DFT results

When the (0001) facet of hexagonal TaRu5 in P-62m is calculated with LDA, the E_surf is 2.87 J/m2.

When the (111) surface of Li3YN2 in Ia-3 is calculated with r2SCAN, the E_surf is 1.04 J/m2.

When the (01-12) facet of rhombohedral Mg2PdCu3 in R-3m is calculated with r2SCAN, the E_surf is 1.41 J/m2.

We ran r²SCAN+D4 on the (100) surface of GeTe in Pnma and found that its E_surf is 0.19 J/m2.

We ran r2SCAN on the (1 0 0) facet of tetragonal Mn2Fe3Ge in I41/amd and found that its E_surf is 1.77 J/m2.

We ran r2SCAN on the (1 0 0) facet of orthorhombic perovskite YGaO3 and found that its E_surf is 1.43 J/m2.

We ran r2SCAN on the (1 0 0) facet of orthorhombic KMg2Au3 in Cmcm and found that its E_surf is 0.63 J/m2.

When the (3 3 1) facet of G-phase Mg6Ni16Ge7 (no spin) is calculated with r2SCAN, the E_surf is 1.68 J/m2.

When the (221) surface of Ti6AlSb in Pm-3 is calculated with PBEsol, the E_surf is 1.94 J/m2.

We ran PBEsol on the (10-11) facet of hexagonal Ti2CSb in P63/mmc and found that its E_surf is 1.62 J/m2.

We ran r2SCAN on the (3 1 -1) facet of monoclinic Sr4Ti5Si4O22 in C2/m and found that its E_surf is 1.20 J/m2.

We ran r2SCAN on the (1 1 3) facet of monoclinic Zr3NiGe3 in C2/m (no spin) and found that its E_surf is 1.68 J/m2.

When the (1 0 0) facet of orthorhombic LuPSe in Pnma is calculated with r2SCAN, the E_surf is 0.25 J/m2.

We ran r2SCAN on the (110) surface of V3CrIr4 in Cmmm and found that its E_surf is 2.83 J/m2.

We ran r2SCAN on the (1 1 0) facet of tetragonal BeZnSi2P4 in I-4 and found that its E_surf is 1.08 J/m2.

We ran r2SCAN on the (0 1 1) facet of orthorhombic Ca3In2O6 in Pmc21 and found that its E_surf is 1.50 J/m2.

When the (1 1 3) facet of tetragonal Tb2HfAl9 in P4/mmm is calculated with r2SCAN, the E_surf is 1.28 J/m2.

We ran r2SCAN on the (31-1) surface of Ni5Pt2 in C2/m and found that its E_surf is 1.88 J/m2.

We ran r2SCAN on the (2 0 1) facet of orthorhombic Sm2Pd5Cu5 in Cmmm and found that its E_surf is 1.50 J/m2.

When the (11-20) facet of trigonal Sr24Hf5SiO36 in P-3 is calculated with r2SCAN, the E_surf is 0.84 J/m2.

We ran r²SCAN+rVV10 on the (0 1 0) facet of monoclinic Ge4Te3S in P2/c and found that its E_surf is 0.33 J/m2.

We ran r2SCAN on the (0 1 0) facet of orthorhombic Ti3AlN in Cmcm and found that its E_surf is 2.37 J/m2.

When the (1 1 2) facet of tetragonal Ta4W2Mo3 in I4/mmm is calculated with r2SCAN, the E_surf is 3.19 J/m2.

When the (20-21) facet of wurtzite MgTe in P63mc is calculated with r2SCAN (remark: may be polar), the E_surf is 0.49 J/m2.